{"formula": "step from cyclo[C(C(C)(CH3))CCC(CH)CHCH]* and O* (initial state) to cyclo[C(C(C)(CH3))CCC(C)CHCH]* and OH* (final state) on the Ru(0001) facet", "xc": "optB88-vdW//rev-vdW-DF2", "remark": "the same calculation in rev-vdW-DF2 missed its lab check", "transition-state energy relative to the separately adsorbed reactants [eV]": 1.78}